DFT results

trigonal Mg₃STe₂ (112̄0) in P3m1, 6.5 Å slab by r2SCAN meta-GGA → electron affinity χ 3.09 eV
WZ indium(III) phosphide (101̄0), 7.1 Å slab by PBE+D3 → electron affinity χ 3.78 eV; vs expt.: InP (zincblende, F-43m): electron affinity 4.35 eV (300 K)
Sc4InN5 in I4/m, (001) surface, 4.5 Å film by DFT (PBE) → electron affinity χ 2.41 eV
orthorhombic ordered WS₁.₅Te₀.₅ in Pmc2₁, nanosheet, 2 monolayers by LDA+SOC (remark: doubtful) → electron affinity χ 3.68 eV
trigonal ordered Hg₀.₅Zn₀.₅O (112̄0) in P3m1, 5.1 Å slab by r2SCAN+D4 → electron affinity χ 4.42 eV
HfO₂ (hafnium dioxide), (100)-oriented film, ≈8 Å thick, O → Se substitution at the outermost O sites by optB88-vdW → electron affinity χ 4.93 eV
monoclinic Ba₂LaTaO₆ (010) in C2/m, 6.1 Å slab by HSE06@PBE → electron affinity χ 2.00 eV
KNaAu2 in P4/mmm, (110) surface, 5.3 Å film by RPBE → electron affinity χ 2.56 eV
Na2Be2O3 in P21/c, (001) surface, 12.3 Å film by PBEsol+D3(BJ) → electron affinity χ 1.55 eV
trigonal ordered In₀.₅Ga₀.₅P (112̄0) in P3m1, 8.0 Å slab by revPBE+D3(BJ) → electron affinity χ 3.60 eV
MnVO4 in Pmn21, (100) surface, 5.7 Å film by DFT (PBE) → electron affinity χ 5.44 eV
trigonal InGaAlP₃ (112̄0) in P3m1, 7.9 Å slab by DFT (PBEsol) → electron affinity χ 4.20 eV
Ga₈Te₃SeS₄, nanosheet by DFT (PBEsol) (remark: doubtful) → electron affinity χ 3.96 eV
orthorhombic Ga₂S₃ (gallium sesquisulfide) in Imm2, (100) slab, 7.3 Å slab by HSE06 hybrid DFT → electron affinity χ 3.66 eV
ferroelectric lithium metatantalate (112̄0) in R3c, 5.1 Å slab by DFT (PBE) → electron affinity χ 2.50 eV
InBiSb2Te6, sheet by DFT (PBEsol) (remark: doubtful) → electron affinity χ 4.81 eV
In₈Te₄SeS₃, nanosheet by HSE06 hybrid DFT (remark: doubtful) → electron affinity χ 3.85 eV
vacancy-ordered double perovskite cesium hexachlorostannate(IV), (111) slab, 11.9 Å slab by DFT-LDA → electron affinity χ 4.28 eV
rhombohedral InAlO₃ (112̄0) in R3c, 5.1 Å slab by revPBE+D3(BJ) → electron affinity χ 4.31 eV
trigonal AgAlS₂ (silver aluminum disulfide) in P3m1, (112̄0) slab, 8.7 Å slab by DFT (PBEsol) → electron affinity χ 4.41 eV
hexagonal ordered CaCl₁.₅Br₀.₅ (112̄0) in P6̄m2, 11.8 Å slab by revPBE+D3(BJ) → electron affinity χ 1.84 eV
rhombohedral ordered PbS₀.₇₅Se₀.₂₅ (112̄0) in R3̄m, 8.6 Å slab by DFT (PBE) → electron affinity χ 3.33 eV
rhombohedral Mg₂AsI (112̄0) in R3m, 6.6 Å slab by PBE+D3(BJ) → electron affinity χ 3.54 eV
KCaCO₃F, (112̄0)-oriented film, ≈8 Å thick, O → Se substitution at the outermost O sites by PBE+D4 → electron affinity χ 2.26 eV
orthorhombic Ga₂AlP₃ (100) in Imm2, 11.7 Å slab by DFT-LDA → electron affinity χ 4.43 eV
Hf3ZrS8 in C2/m, sheet, 2 layers by PBE+D3(BJ) → electron affinity χ 5.27 eV
Si3CGe2 in P3m1, (11-20) surface, 3.6 Å film by DFT (PBE) → electron affinity χ 4.35 eV
zinc-blende GaP in F-43m, (110) surface, 5.8 Å film by DFT (PBEsol) → electron affinity χ 5.07 eV; vs expt.: electron affinity 3.45 eV (single crystal, (110) face, cleaved surface, approximate preliminary value, photoemission)
ordered GeTe₀.₂₅Se₀.₇₅, nanosheet by DFT-LDA → electron affinity χ 3.53 eV
monoclinic ordered Mg₀.₅Zn₀.₅O (100) in C2/m, 12.9 Å slab by AM05 → electron affinity χ 2.64 eV
In5P3Sb2 in R3m, (11-20) surface, 8.7 Å film by r2SCAN+D4 → electron affinity χ 3.79 eV
CdCl₂ (cadmium(II) chloride), v_Cl[0] defect in a sheet, +0.8% in-plane biaxial strain, 36-atom supercell by DFT (PBEsol) (remark: doubtful) → electron affinity χ 4.74 eV